Compound & Case & Theory & Mean-field Curie temperature from linear-response theory [K] \\
\hline
D03 triiron silicide & transition: Curie & PBE linear response, mean field & 1042 \\